Computed values

DFT-r2SCAN run on (211) Fe8Al surface (space group No. 139) finished: WF = 4.16 eV
DFT-r2SCAN run on Sc2Ti3Si4 (space group Pnma), (031) surface finished: WF = 4.24 eV
DFT-r2SCAN run on (111) RbZnSn3 surface (space group No. 63) finished: WF = 2.84 eV
DFT-r2SCAN run on (010) V5Pt surface (space group No. 12) finished: WF = 3.85 eV
DFT-r2SCAN run on (101) BaPd2Sb2 surface (space group No. 129) finished: WF = 2.93 eV
DFT-r2SCAN run on (110) CsCl-type TiOs surface finished: WF = 4.72 eV
DFT-r2SCAN run on (100) MoCoAs surface (space group No. 62) finished: WF = 4.47 eV
DFT-r2SCAN run on (110) TaRe surface (space group No. 221) finished: WF = 4.81 eV